Calculated properties

When the BiLa2Te (101) surface (I4_1/amd) (d_slab = 11.6 Å) is calculated with optPBE-vdW, the work function φ is 3.47 eV.
We ran HSE06 on the MoV8 (101) surface (I4/mmm) (d_slab = 11.3 Å) and found that its work function φ is 3.79 eV.
We ran r²SCAN+rVV10 on the Zr4N (110) surface (Cmce) (d_slab = 8.4 Å) and found that its work function φ is 3.14 eV.
When the (010) surface of Ta5Ru6Pt (Immm) (10.2 Å film) is calculated with PBEsol, the work function φ is 4.27 eV.